DFT results

Within vdW-DF3-opt2, SmAlO₃ (space group Pnma) is found to have a stiffness matrix element C33 of 384 GPa, a stiffness matrix element C44 of 142 GPa and a stiffness matrix element C66 of 143 GPa.
Within vdW-DF2, EuB₆ (space group Pm-3m) is found to have a stiffness matrix element C33 of 410 GPa, a stiffness matrix element C44 of 69.3 GPa and a stiffness matrix element C66 of 69.3 GPa. As measured, it has a C44 of 60 GPa (single crystal, 200 K, ultrasonic).